| crystal | symmetry | case | method | remark | result | expt. |
|---|---|---|---|---|---|---|
| NiAuSn3 | P21/c | (100) surface, 13.1 Å film | r²SCAN | - | mean nearest-neighbour (NN) spacing 2.641 Å; geometric slab thickness excluding atomic radii 11.50 Å; smallest interatomic separation 2.535 Å | - |
| Ru3GaAl2(010) slab | Cmmm | t_film = 19.0 Å | LDA | - | work function φ 5.04 eV | - |
| LaLuO2Bi2S4 | Imma | - | r²SCAN+D3(BJ) | - | formation energy per atom -1.98 eV atom⁻¹ | - |
| Ir2Al8Ge | C2/m | substitutional Sn impurity at the Al site (Sn(Al)) (15-fold site), with 12.5% tin | mBEEF | - | electronic DOS in a window of about ±0.4 eV centered on the Fermi energy 0.207 states/eV per atom | - |
| Ti2Ge(101) slab | I4/mcm | t_film = 7.8 Å | HISS | - | work function φ 3.59 eV | - |
| monoclinic Cu2SiS3(010) slab | - | t_film = 16.6 Å | LDA | doubtful: it includes the strain energy of another functional's geometry | γ_surf 0.65 J/m^2 | - |
| 2H-ScCuO2 | P63/mmc | - | r²SCAN0 | - | calculated largest E_g near the Fermi energy 4.681 eV; calculated HOMO-LUMO energy gap ΔE_HL 4.681 eV | ScCuO2 (phase not stated): optical gap = 3.3 eV |
| Li3AlGa2O6(010) slab | Cm | t_film = 4.6 Å | GGA-PBEsol | - | electron affinity χ 3.80 eV | - |
| Ba4GeBr4 | C2/m | - | GGA-PBEsol | - | formation energy per atom -1.77 eV atom⁻¹ | - |
| PdNiGe | P4/nmm | substitutional As impurity at the Pd site (As(Pd)), sublattice concentration 1/8 | GGA-PBEsol | - | electronic DOS in a window of about ±0.4 eV centered on the Fermi energy 0.357 states/eV per atom | - |
| GdPdIn | P31m | neutral In vacancy, 27-atom cell | GGA-PBEsol | - | mean radial displacement of the defect's first coordination shell (positive outward) -0.019 Å; maximum host-atom displacement 0.172 Å | - |
| BeZnTeSe | Pmc21 | - | GGA-PBEsol | - | volume per atom 22.1 Å³ per atom | - |